DFT results

r²SCAN molecular dynamics gives the recoil ejection of Cl from the surface of H-terminated Si(111) (initially one H per surface Si) with 7.8 H atoms per nm² replaced by Cl (outermost Cl coordinated to 1 Si of the surface, one run after a 4.972 eV kick straight out along the normal, lateral cell area 1.15 nm², 0 K) a ΔE_pot(t = 10.26 fs) of 1.01 eV, a ΔE_pot(t = 23.04 fs) of 2.24 eV, a ΔE_pot(t = 39.4 fs) of 3.26 eV, a ΔE_pot(t = 57.49 fs) of 3.95 eV and a ΔE_pot(t = 85.31 fs) of 4.28 eV.